ordered K0.25Na0.75F (Pm-3m) / DFT-PBEsol (remark: doubtful) / ΔE_mix vs. Fm-3m NaF and Fm-3m KF 62.94 meV per atom